Formula & Space group & Case & Theory & Remark & Result \\
\hline
orthorhombic CsNS & No. 38 & - & r2SCAN meta-GGA & - & formation energy per atom 0.01 eV per atom \\
monoclinic Ba2F8FeMn & No. 11 & - & r2SCAN meta-GGA & - & largest on-site spin moment 4.590 μ_B \\
CsCl-type caesium iodide & - & - & DFT (PBEsol) & - & harmonic mean of the directional hole effective masses 0.971 mₑ \\
monoclinic CdSb2 & No. 11 & - & DFT (PBEsol) & doubtful & density of states within about 0.2 eV of the Fermi energy 0.385 states/eV per atom \\
orthorhombic GeO2Sn & No. 74 & - & vdW-DF-C09 & - & energy difference ΔE with respect to the P4/nmm ordered configuration -4.529 meV/atom \\
In3Al2GaSe6 & - & sheet, +2.25% biaxial strain in its plane & DFT (PBEsol) & doubtful & electron affinity χ 4.60 eV \\
hexagonal Hf2P & No. 189 & (0001)-plane biaxial strain: -1.5% & PW91 & - & density of states within about 0.2 eV of the Fermi energy 0.558 states/eV per atom \\
trigonal Cr2F18K6Ti & No. 150 & - & r2SCAN meta-GGA & - & magnetic moment per atom 0.15 μ_B/atom \\